crystal	space group	theory	result
cubic CaMnAu$_{2}$	Fm-3m	LDA	density of states within about 0.2 eV of the Fermi level 0.601 states/eV per atom; mean Fermi velocity 6.101 10⁵ m/s; spin polarisation near the Fermi level -39.86 %; largest spin moment on one atom 3.948 μB
orthorhombic Ag$_{7}$In	Pmmm	HSE12s	density of states within about 0.2 eV of the Fermi level 0.234 states/eV per atom